{"formula": "low-cristobalite SiO2(101) (single-silanol coverage: 4.9 nm⁻²)", "case": "band of the antisymmetric Si-O stretch of O bonded to two Si (one mode per cell) at the reacting site before the step O-SiMe3* + AlMe2(OiPr) → O-AlMe(OiPr)* + SiMe4 (earlier: SiMe3(NMe2) binds at O-H and loses NMe2 as HNMe2), computational cell 1.6 nm² in area", "xc": "rev-vdW-DF2", "remark": "such values missed their lab check in r2SCAN+rVV10", "harmonic vibrational wavenumber ν̃ [cm-1]": 1042}
{"formula": "pristine Ir(111) slab", "case": "band of the wag of CH2 bonded to C and Ir (mixed with the rock of CH3 bonded to C; one mode per cell) at the reacting site before the step Et* + H* → C2H6 (earlier: C2H6 dissociates at a bond to H), computational cell 1.0 nm² in area", "xc": "GGA-PBEsol", "remark": "such values missed their lab check in r2SCAN+rVV10", "harmonic vibrational wavenumber ν̃ [cm-1]": 1098}
{"formula": "otherwise H-terminated Si(001)-2×1", "case": "band of the antisymmetric Ge-H stretch of GeH3 bonded to Sn (2 modes per cell) at the reacting site after the step Ge2H6(g) → GeH3* + GeH3* (at the two atoms of one dimer (bare Si and bare Sn)), computational cell 2.4 nm² in area", "xc": "r2SCAN+rVV10", "remark": "the product may have lower forms", "intensity-weighted harmonic frequency ΣI_iω_i/ΣI_i [cm-1]": 2147, "anharmonic wavenumber ν̃_anh (Morse approximation) [cm-1]": 2070, "harmonic frequency with H replaced by D [cm-1]": 1531}
{"formula": "hydroxylated α-Al2O3(0001) surface with 15.3 bridging OH groups per nm²", "case": "band of the O-H stretch of OH bonded to two Al (one mode per cell) at the reacting site after the step O-SiMe3* + AlMe3 → O-AlMe2* + SiMe4 (earlier: SiMe3(NMe2) binds at O-H and loses NMe2 as HNMe2), computational cell 1.4 nm² in area", "xc": "r2SCAN+rVV10", "remark": "such values missed their lab check in r2SCAN+rVV10; the product may have lower forms", "harmonic vibrational wavenumber ν̃ [cm-1]": 3858, "anharmonic wavenumber ν̃_anh (Morse approximation) [cm-1]": 3671, "harmonic frequency with H replaced by D [cm-1]": 2809}
{"formula": "bare Ru(0001)", "case": "band of the scissor of CH2 bonded to C and three Ru (one mode per cell) at the reacting site before the step ZnEt* → Zn* + Et* (earlier: ZnEt2 dissociates at its bond to Et), 1.0 nm² cell", "xc": "GGA-PBEsol", "remark": "such values missed their lab check in r2SCAN+rVV10", "harmonic vibrational wavenumber ν̃ [cm-1]": 1063}
{"formula": "(0001) surface of β-Si3N4 bearing 6.0 NH2 and 6.0 NH per square nanometer", "case": "band of the Si-N stretch of NH2 bonded to Si (mixed with the motion of the slab's own bonds; 3 modes per cell) at the reacting site after the step N-H* + SiMe3(NMe2) → N-SiMe2(NMe2)* + CH4, computational cell 1.5 nm² in area", "xc": "r2SCAN+rVV10", "remark": "such values missed their lab check in r2SCAN+rVV10; the product may have lower forms", "intensity-weighted harmonic frequency ΣI_iω_i/ΣI_i [cm-1]": 846, "harmonic frequency with H replaced by D [cm-1]": 802}
{"formula": "hydroxylated (-111) face of monoclinic-phase HfO2 with singly coordinated OH at 2.3 nm⁻² and bridging OH at 2.3 nm⁻²", "case": "band of the bend of OH bonded to two Hf (the 3rd highest in wavenumber of 7 such; 2 modes per cell) at the reacting site before the step O-H* + O-Hf(OH)3* → (O)2Hf(OH)2* + H2O (earlier: HfCl4 binds at O-H and loses Cl as HCl, then H2O replaces the grafted group's Cl with OH, releasing HCl (three times)), computational cell 1.3 nm² in area", "xc": "GGA-PBEsol", "remark": "such values missed their lab check in r2SCAN+rVV10", "intensity-weighted harmonic frequency ΣI_iω_i/ΣI_i [cm-1]": 816}
{"formula": "germanium (Ge)", "case": "bismuth-sulfur pair (BiGe–SGe), at the measured lattice, charge -1, Cs symmetry, local vibrational mode: the highest of 2, an asymmetric Ge-S-Ge stretch", "xc": "RPBE", "harmonic frequency calculated in the 64-atom host supercell with one k-point [cm-1]": 365}
{"formula": "bare Mo(110)", "case": "band of the scissor of CH2 bonded to C and Ru (mixed with the C-C stretch of CH2 bonded to C and Ru; 2 modes per cell) at the reacting site after the step Ru(dmbd)(CO)3 → Ru(dmbd)(CO)2* + CO* (dmbd = 2,3-dimethylbutadiene), 1.1 nm² cell", "xc": "r2SCAN+rVV10", "remark": "such values missed their lab check in r2SCAN+rVV10; the product may have lower forms", "intensity-weighted harmonic frequency ΣI_iω_i/ΣI_i [cm-1]": 1499}
{"formula": "bare Rh(111)", "case": "band of the skeletal bend at C bonded to Ni, O and Rh (mixed with the antisymmetric Ni-C stretch of C bonded to Ni, O and Rh; the lower in wavenumber of 2 such; one mode per cell) at the reacting site after the step Ni(CO)4 → Ni(CO)3* + CO*, 1.0 nm² cell", "xc": "GGA-PBEsol", "remark": "such values missed their lab check in r2SCAN+rVV10; the product may have lower forms", "harmonic vibrational wavenumber ν̃ [cm-1]": 314}
{"formula": "hexagonal lanthana", "sg": "P-3m1, trigonal", "case": "hafnium-hydrogen pair (Hf_La–H_i), charge +2, C1 symmetry, local vibrational mode: the 3rd highest of 3 found about its light atoms, a bend or wag of H across its bond to O", "xc": "r²SCAN", "ω_harm [cm-1]": 913}
{"formula": "gallium nitride (GaN)", "case": "boron-manganese pair (BGa–MnGa), charge 0, C1 symmetry, local vibrational mode: the 4th highest of 9, mostly of atoms other than the defect's B, in a phonon gap", "xc": "r²SCAN", "remark": "its lab check passed, but had no case like this", "ω_harm [cm-1]": 511, "harmonic LVM frequency for ¹⁰B instead of ¹¹B at the defect B site [cm-1]": 512}